Simulation summary

With PBEsol, we obtain for Ge3Si3N8 in P-6 (+1% uniaxial strain along [0001]) a softest optical mode frequency at q = 0 (negative if unstable) of 135.5 1/cm and a one-third of the trace of the high-frequency dielectric tensor of 4.746.
Calculations on sphalerite zinc selenide (+1% biaxial strain in the (111) plane) with PBE yield a softest optical mode frequency at q = 0 (negative if unstable) of 188.7 1/cm.
Calculations on Cu11Ag3Ni2 in P3m1 with EAM (force field) yield a softest optical mode frequency at q = 0 (negative if unstable) of 14.61 1/cm.
With LDA, we obtain for C54 titanium disilicide a softest optical mode frequency at q = 0 (negative if unstable) of 186.7 1/cm.
With EAM (force field), we obtain for Co4WTi in F-43m a softest optical mode frequency at q = 0 (negative if unstable) of 62.13 1/cm.
Calculations on GaBNP in R3m (on the lattice of AlBNP) with PBE+D3(BJ) yield a softest optical mode frequency at q = 0 (negative if unstable) of 171.2 1/cm.
With PBEsol, we obtain for GeSiO4 in Cmmm (-1.2% uniaxial strain along [001]) a softest optical mode frequency at q = 0 (negative if unstable) of 176.9 1/cm.
Calculations on AlGaNP in R3m with PET-OMat-S (machine-learned potential) yield a softest optical mode frequency at q = 0 (negative if unstable) of 116.3 1/cm.